Calculated properties

We ran DFT-r2SCAN on Be4 Li1 Pd1 (F-43m) and found that its G is 81 GPa and its Young's modulus is 198 GPa.